Simulation summary

Task: estimate the r2SCAN meta-GGA result for orthorhombic Tb₂Ni₂Zn (101) (Immm) (top layer a half layer of Zn, then Tb).
Answer: workfunction 2.98 eV

Task: estimate the HSE06 hybrid DFT result for the (100) surface of Zn4B6O12Se (I-43m) (ending in half a plane of B over 2 Zn, from the bulk band edges).
Answer: ionisation energy 8.46 eV

Task: estimate the r2SCAN+rVV10 with HSE06 band edges result for the Sr self-interstitial in orthorhombic Sr₃AlSb₃ (Cmce) (remark: further charges may be stable).
Answer: (2+/+) double donor level above the valence band 0.86 eV and (2+/+) double donor level below the conduction band 0.16 eV

Q: What does HSE06 hybrid DFT give for Si on Ga's site in Cu3Ga3Te4Se2 (C2) (site 4c at 0.12 1.0 0.86)?
A: The (+/0) donor level above the valence band is 1.26 eV and the (+/0) donor level below the conduction band is 0.05 eV.

Q: What does r2SCAN meta-GGA give for the (210) surface of cubic LaTiO3 (Pm-3m) (ending in LaO over TiO2)?
A: The workfunction is 2.57 eV.

Q: What does r2SCAN with HSE06 band edges give for Ba vacancy in BaCuScS3 (Cmcm) (in the growth that favours it most)?
A: The defect formation energy at mid-gap is -0.17 eV.

Q: What does r2SCAN meta-GGA give for a dilute B solute on Ge's site in ZrMn6Ge6 (P6/mmm)?
A: The E_sol at the solubility limit is 1.87 eV and the relaxation volume ΔV_rel is -9.8 Å³ per solute atom.

Q: What does r2SCAN meta-GGA give for orthorhombic VRh (010) (Cmmm) (top layer Rh, then 2 V)?
A: The outward shift δz of outer Rh atoms with respect to mid-slab is -0.15 Å.

Task: estimate the r2SCAN meta-GGA result for the (100) surface of Zn5TeSe4 (I-4m2) (ending in Zn5TeSe4 over Zn5TeSe4).
Answer: surface formation energy 0.39 J/m²

Q: What does r2SCAN meta-GGA give for the (001) surface of Na2CO3 (C2/m) (ending in half a plane of Na over 2 O, from the bulk band edges)?
A: The E_vac − E_CBM is -0.84 eV.

Task: estimate the DD-RSH-CAM result for a Te vacancy defect in tetragonal Y₂O₂Te (I4/mmm) (remark: further charges may be stable).
Answer: (2+/+) double donor level above the valence band 1.74 eV, (2+/+) double donor level below the conduction band 0.19 eV, (+/0) donor level above the valence band 1.88 eV and (+/0) donor level below the conduction band 0.05 eV

Q: What does DD-RSH-CAM give for La replacing Hg in tetragonal AgHg₂AlS₄ (I4̄2m)?
A: The (+/0) donor level above the valence band is 1.99 eV and the (+/0) donor level below the conduction band is 0.00 eV.

Q: What does r2SCAN meta-GGA give for tetragonal Gd₂Cu₂In (201) (P4/mbm) (top layer Cu, then Gd)?
A: The sphere-integrated magnetisation of the outermost gadolinium atoms is 7.21 Bohr magnetons.

Task: estimate the r2SCAN with HSE06 band edges result for N replacing Se in orthorhombic CoPSe (Pbca) (Δμ at the growth limit of lowest defect ΔH_f) (remark: further charges may be stable).
Answer: ΔE_f(q = 0) with the Fermi energy at the VBM 3.30 eV and ΔE_f(q = -1) with the Fermi energy at the VBM 3.88 eV

Task: estimate the r2SCAN meta-GGA result for tetragonal PrZnSbO (101) (P4/nmm) (top layer Sb, then ZnO, from the bulk band edges) (remark: 4f levels left out).
Answer: E_vac − E_CBM 3.99 eV

Task: estimate the HSE06 hybrid DFT result for tetragonal ordered Hf₀.₇₅Ti₀.₂₅O₂ (112) (I4̄2m) (top layer O, then O and 2 O, from the bulk band edges).
Answer: E_vac − E_CBM 3.09 eV

Q: What does HSE06 hybrid DFT give for the (100) surface of Ba5Fe4S11 (Pmn21) (ending in S over Ba and BaS, from the bulk band edges)?
A: The ionisation energy is 5.22 eV.

Q: What does r2SCAN+rVV10 give for the (103) surface of CuInGa4Se8 (P-42m) (ending in half a plane of CuIn over 2 Se)?
A: The outward shift δz of outer Cu atoms with respect to mid-slab is -0.89 Å and the outward shift δz of outer In atoms with respect to mid-slab is -0.32 Å.

Task: estimate the r2SCAN with HSE06 band edges result for La replacing Sr in double perovskite Sr₂DyNbO₆ (remark: further charges may be stable).
Answer: number of unpaired electrons per defect of charge +1 0.00 and number of unpaired electrons per defect of charge 0 1

Q: What does r2SCAN with HSE06 band edges give for H in an interstitial position in trigonal Mg₄Sb₂O₉ (P3̄c1) (Δμ at the growth limit of lowest defect ΔH_f) (remark: further charges may be stable)?
A: The defect formation energy at mid-gap is 0.38 eV.

Q: What does r2SCAN+rVV10 give for a small hole polaron in monoclinic Mg₂CdTe₃ (Cc) (remark: no self-trapped carrier was found)?
A: The self-trapping energy E_ST is 0.00 eV.

Q: What does HSE06 hybrid DFT give for stannite-type Cu₂HgSiTe₄ (110) (top layer HgSiTe₂, then Te, from the bulk band edges)?
A: The ionisation energy is 5.18 eV.

Q: What does r2SCAN meta-GGA give for tetragonal Ca₂Au₂Pb (201) (P4/mbm) (top layer Au, then Ca)?
A: The outward shift δz of outer Au atoms with respect to mid-slab is -0.36 Å.

Task: estimate the r2SCAN meta-GGA result for tetragonal ErSF (100) (P4/nmm) (top layer ErSF, then ErSF) (remark: 4f levels left out).
Answer: directionally averaged tensile surface stress 0.9 N/m